* a-InGaZnO₄ (cooling rate 270 K/ps), O atom (bonded to 1 Ga and 2 Zn at 1.79 to 1.96 Å), quenched, defect-free, sample ID 7: DFT (r2SCAN) (remark: such values missed their lab check; a learned potential made the glass) quadrupole coupling C_Q of ¹⁷O 5.53 MHz, field-gradient asymmetry η 0.27
* reaction Al(EtCp)(CH3)* → Al(CH3)* + (EtCp)* on Al/Ir-terminated IrAl(110): harmonic transition-state theory on r2SCAN+rVV10//rev-vdW-DF2 (remark: the same calculation in rev-vdW-DF2 missed its lab check on barriers) log10 of the forward rate constant in s⁻¹ (200 °C) 8.8, log10 of the forward rate constant in s⁻¹ (300 °C) 9.6, log10 of the forward rate constant in s⁻¹ (400 °C) 10.1, log10 of the backward rate constant in s⁻¹ (300 °C, per site at unit coverages) 9.3
* P21/c monoclinic phase of ZrO₂ with Co dopants at 3.12% of cation sites and charge-neutralizing O vacancies at 1.56% of sites, fully relaxed Zr₃₁CoO₆₃ supercell, one special quasi-random structure: DFT (PBEsol) mean static permittivity (at fixed strain) 20.4, lowest principal static permittivity (at fixed strain) 16.9, middle principal static permittivity (at fixed strain) 21.4, highest principal static permittivity (at fixed strain) 22.9
* cleavage of the Ge–Ge bond in GeHF₂-GeH₃ (Ge cluster model) by HF in aqueous solution, with 3 extra explicit water molecules and 1 M etchant, via an associative route: ωB97M-V/SMD//B3LYP-D4 (remark: this method missed its lab check; the vibrations don't confirm a saddle; ωB97M-V's barriers for Ge and SiGe are far above those from measured etch rates) gas-phase electronic part of the Gibbs energy barrier at 25 °C 131.0 kJ/mol, continuum solvation part of the Gibbs energy barrier at 25 °C -11.8 kJ/mol, zero-point part of the Gibbs energy barrier at 25 °C -3.3 kJ/mol, thermal enthalpy part of the Gibbs energy barrier at 25 °C 3.4 kJ/mol, entropic (-TΔS) part of the Gibbs energy barrier at 25 °C 42.0 kJ/mol
* moly disilicide (MoSi₂) (space group #139), F dopant on a Si site (F_Si): PBEsol + defect scattering theory (remark: not checked against measurements; only the initial slope, as a whole at.% may add far less; may not be converged with the cell's size) residual resistivity in the dilute limit (averaged over directions) 205 μΩ cm per at.%
* dissociation of an isolated SnCl₂(OH)₂ molecule into SnCl(OH)₂ and Cl⁻ upon capture of a free electron: CCSD(T)//ωB97X-D3(BJ) (remark: not checked against measurements) thermochemical threshold energy at 0 K 0.19 eV
* clean (111) facet of Cu, p-toluidine adsorbed, A = 0.88 nm² per cell: r2SCAN+rVV10 molecular adsorption energy (negative if bound) -1.32 eV
* Si(SiH₃)(SnH₃)(OH)-H + H2O (aqueous Si-H cleavage, SiGeSn cluster model), neat H₂O, direct path not via an adduct, 3 added explicit H₂O: ωB97M-V/C-PCM//B3LYP-D4 (remark: this method missed its lab check) Gibbs energy of the reactant complex relative to the separated reactants (25 °C) 20.9 kJ/mol, Gibbs energy of the transition state relative to the separated reactants (Si-O forms, Si-H breaks and 3 H transfers, 25 °C) 117.7 kJ/mol, Gibbs energy of the product complex relative to the separated reactants (25 °C) -64.6 kJ/mol
* amorphous gallium zinc oxide with an atomic Ga:Zn ratio of 1:2, O atom (bonded to 3 Zn; 2.87 Å from the defect) at interstitial H (charge +1; as a hydroxyl; nearest metals Ga at 2.4 Å, Zn at 2.4 Å, Zn at 2.4 Å, Zn at 2.7 Å and Zn at 2.9 Å): HSE06 on r2SCAN geometries (remark: such values missed their lab check; a learned potential made the glass; includes a lasting rearrangement of the glass) quadrupole coupling C_Q of ¹⁷O 5.10 MHz
* amorphous Ga-Zn oxide (Ga:Zn = 5:1), O atom (bonded to 3 Ga; 3.24 Å from the defect) at an O vacancy holding one H (charge -1; as H on metal; the missing O was bonded to 3 Ga; nearest metals Ga at 1.5 Å, Ga at 1.7 Å, Ga at 2.1 Å, Ga at 3.2 Å and Ga at 3.4 Å): HSE06 on r2SCAN geometries (remark: such values missed their lab check; a learned potential made the glass; metals trap two of the electrons, and in HSE06 such forms are almost never as stable as charge +1) quadrupole coupling C_Q of ¹⁷O 4.31 MHz
* polar orthorhombic (Pca21) Hf0.5Zr0.5O2 with Lu on 6.25% of the cation sites and compensating vacancies on 1.56% of the O sites, (111) film at 0% biaxial strain, one quasi-random Hf15Zr15Lu2O63 cell: r2SCAN+rVV10 mean Born effective charge of Lu 3.86 e, mean Born effective charge of Hf 5.21 e, mean Born effective charge of Zr 5.30 e, mean Born effective charge of O -2.63 e
* gaseous SiPh(OMe)⁻, doublet, anion of: methoxo(phenyl)silicon: ωB97X-D3(BJ) Si-C distance (center to ligand) 1.881 Å, Si-O distance 1.738 Å, C-Si-O angle 97 degrees
* w-ZnO:Mg with Mg at 33.3% of cation sites, (0001) film, εxx = εyy = +1%, single SQS cell (Zn₃₂Mg₁₆O₄₈), single ferroelectric domain: r2SCAN+rVV10 (remark: not checked against measurements) piezoelectric constant e33 1.64 C/m², piezoelectric constant e31 -0.61 C/m², piezoelectric constant e15 -0.44 C/m², piezoelectric constant e31,f of a clamped film -1.63 C/m²
* gaseous WCl2Br2, name: dibromodichlorotungsten: ωB97M-V//ωB97X-D3(BJ) change in the cation's energy on relaxing from the neutral's geometry -0.23 eV, change in the anion's energy on relaxing from the neutral's geometry -0.70 eV
* t-Hf₀.₅Zr₀.₅O₂:Ga (P42/nmc) with 12.5% Ga on the cation sublattice and 3.12% charge-compensating V_O on the O sublattice, epitaxially strained to the (111) plane of the polar phase at 0% biaxial strain, in its own lowest-energy orientation, single Hf₁₄Zr₁₄Ga₄O₆₂ SQS: DFT (PBEsol) (remark: not checked against measurements; the tetragonal cell is distorted, and is tetragonal only on average) theoretical band gap (counting any defect levels) 3.71 eV
* amorphous In-Zn oxide (In:Zn = 1:1), Zn atom (bonded to 4 O; 3.94 Å from the defect) at an O vacancy (charge +2; the missing O was bonded to 3 In and 1 Zn; nearest metals Zn at 2.1 Å, In at 2.2 Å, In at 2.5 Å, In at 2.7 Å and Zn at 3.4 Å): DFT (r2SCAN) (remark: such values missed their lab check; a learned potential made the glass) quadrupole coupling C_Q of ⁶⁷Zn -7.4 MHz, field-gradient asymmetry η 0.19
* cyclo[C(CHCH)CHCHCHCHCH]_ads → cyclo[C(CCH)CHCHCHCHCH]_ads + H_ads at the molybdenum (110) surface: rev-vdW-DF2 (remark: this method missed its lab check) activation barrier from the adsorbed reactant 0.48 eV
* AlN(101̄0) with 1 ML NH₂ atop surface Al and 1 ML H atop surface N (one per site), band of the N-H stretch of hydrogen-bonded NH2 bonded to Al (one mode per cell) at the reacting site after the step N-H* + HfCl4 → N-HfCl3* + HCl, in-plane cell area of 0.9 nm²: HSE06-D3(BJ) (remark: the product may have lower forms) harmonic wavenumber 3409 cm-1
* P42/nmc HfO₂ containing 6.25 cation% La, 3.12 cation% Si and compensating vacancies on 1.56% of O sites, fully relaxed Hf₂₉La₂SiO₆₃ supercell, one special quasi-random structure: DFT (PBEsol) (remark: not checked against measurements; the tetragonal cell is distorted, and is tetragonal only on average) shortest edge of the pseudocubic cell 5.080 Å, middle edge of the pseudocubic cell 5.106 Å, longest edge of the pseudocubic cell 5.168 Å
* gaseous FeCpEt(CO), name: carbonyl(cyclopentadienyl)(ethyl)iron: B2GP-PLYP-D3(BJ)//ωB97X-D3(BJ) (remark: not checked against measurements; a ground state's spin is unsure; spin-contaminated) vertical ionization energy 7.25 eV, adiabatic ionization energy 7.29 eV
* pseudomorphic Nb on clean ZrN(100): rev-vdW-DF2 (remark: the same calculation in r2SCAN+rVV10 missed its lab check on wetting) energy per atom to add monolayer 1 from the unstrained bulk metal (negative if it wets) 1.11 eV, energy per atom to add monolayer 2 from the unstrained bulk metal -0.23 eV, energy per atom to add monolayer 3 from the unstrained bulk metal -0.29 eV, change in surface energy from the first monolayer, against the bulk metal 1.70 J/m²
* reaction Ir(CH2CHCHCH2)(Cp)* → Ir(CH2CHCHCH2)* + (Cp)* on Ir(211): optB88-vdW//rev-vdW-DF2 (remark: this method puts whole depositions too far uphill) reaction energy (each species adsorbed separately) -1.84 eV
* c-CH₂CH₂CH₂CH₂CH/Co(0001): optB88-vdW//rev-vdW-DF2 (remark: the same calculation in rev-vdW-DF2 missed its lab check) formation energy (against CH4(g) and H2(g)) 3.60 eV
* OH-terminated amorphous HfO₂ (6.7 OH nm⁻²), methoxo(methyl)bis(methylcyclopentadienyl)hafnium adsorbed, 10 Pa gas pressure, 1.19 nm² cell: transition-state theory on ωB97M-V//r2SCAN+rVV10 (remark: not checked against measurements; one patch of a glass that a learned potential made) log10 of the equilibrium fractional coverage by the intact molecule, ignoring reactions (250 °C) -0.4
* low quartz (silicon(IV) oxide), F dopant on an O site next to a P dopant on a Si site (F_O–P_Si), charge -1, spin 1/2, about C1 symmetry, nucleus: O with 2 Si at 1.59 to 1.71 Å, 2.98 Å from the atom with the most spin: hybrid DFT (HSE06) (remark: this charge is never the stable one) principal ¹⁷O hyperfine value (smallest in size) -55.4 MHz, principal ¹⁷O hyperfine value (middle in size) -56.1 MHz, principal ¹⁷O hyperfine value (largest in size) -65.0 MHz, core-polarization part of the isotropic ¹⁷O hyperfine coupling 0.83 MHz
* Ge–Si bond oxidation by aqueous H₂O₂/HF in the GeH₂(SiH₃)-SiH₃ cluster model of SiGe, 3 extra explicit H2O, preassociated etchant at 1 mol/L, concerted oxidation: r2SCAN-D4/SMD//B3LYP-D4 (remark: this method missed its lab check) Gibbs energy of the reactant complex relative to the separated reactants (25 °C) 30.2 kJ/mol, Gibbs energy of the transition state relative to the separated reactants (Ge-O forms, Si-O forms, Ge-Si breaks, O-O breaks and 4 H transfers, 25 °C) 86.3 kJ/mol, Gibbs energy of the product complex relative to the separated reactants (25 °C) -394.2 kJ/mol
* the gas-phase dissociative ionization e⁻ + SbH2(OiPr) → SbH2⁺ + OiPr + 2 e⁻: ωB97M-V//ωB97X-D3(BJ) (remark: not checked against measurements) thermochemical threshold energy at 0 K 11.35 eV
* dissociative (e,2e) reaction of gas-phase SiH₂Cl leading to neutral SiH₂ and the Cl⁺ ion: B2GP-PLYP-D3(BJ)//ωB97X-D3(BJ) (remark: not checked against measurements) thermochemical threshold energy at 0 K 16.60 eV
* rutile TiO₂/SnO₂ (001) superlattice, 7 and 1 cation planes in turn, stress-free, space group Pmna, the ideal rutile cell's axes a ≤ b, single domain at 0 K and fixed strain: DFT (LDA) (remark: the same calculation in r2SCAN+rVV10 missed its lab check; undoped rutile TiO2 comes out much too soft) lowest principal static permittivity 194, middle principal static permittivity 197, highest principal static permittivity 248
* gas-phase reaction H2O + cyclo[OSiH2OSiH2OSiH2] → HOSiH2OSiH2OSiH2OH, second reactant: a molecular model of a siloxane ring of three Si; surface modeled: silica: ωB97X-D3(BJ) Hirshfeld charge on the Si at the reaction site in the product 0.48 e
* thermal ALD of Ru on Ru(0001) from Ru(dmpd)2, then NH3, then H2, doses: 10 Pa for 2 s then 100 Pa for 10 s then 100 Pa for 10 s, with 5 s purges, dmpd: 2,4-dimethylpentadienyl: a mean-field microkinetic model on optB88-vdW//rev-vdW-DF2 (worse than guessing on published processes) (remark: this model missed its lab check; the model has no sink for the precursor's carbon, so any that stays limits growth; self-limited growth, with solid C favoured) net Ru growth per cycle (200 °C) 0.29 atoms/nm², net Ru growth per cycle (300 °C) 0.73 atoms/nm², net Ru growth per cycle (400 °C) 0.79 atoms/nm²
* sinoite (disilicon dinitride oxide), F dopant on an O site next to a Si vacancy defect (F_O–Vac_Si), charge -2, spin 1/2, about C1 symmetry, nucleus: N with 2 Si at 1.62 Å, 3.11 Å from the atom with the most spin: hybrid DFT (HSE06) principal ¹⁴N hyperfine value (smallest in size) 6.60 MHz, principal ¹⁴N hyperfine value (middle in size) 6.65 MHz, principal ¹⁴N hyperfine value (largest in size) 11.4 MHz, core-polarization part of the isotropic ¹⁴N hyperfine coupling -1.35 MHz